{"formula": "aqueous complexation reaction [In(H₂O)₆]³⁺ + C₂H₃O₃⁻ = [In(C₂H₃O₃)(H₂O)₄]²⁺ + 2 H₂O", "case": "ligand, in any protonation state: glycolate", "xc": "PBE0-D3(BJ)/SMD//B3LYP-D4 with no outer waters", "remark": "the same calculation in ωB97M-V/SMD missed its lab check; the method's mean absolute error on like measurements is 8.8 log units", "log10 of the binding constant at 25 °C": 9.9}
{"formula": "cobalt", "sg": "P6₃/mmc, No. 194", "case": "freestanding NW (wire axis ∥ [101̄0], D = 0.43 nm), 6 atoms per repeat", "xc": "r²SCAN on rescaled PBEsol geometries", "remark": "a lower magnetic state may have been missed", "largest atomic magnetic moment [μB]": 2.10, "lowest atomic magnetic moment (negative if opposed to the largest) [μB]": 1.95, "net sum of the atomic magnetic moments (per 6-atom cell) [μB]": 12.30}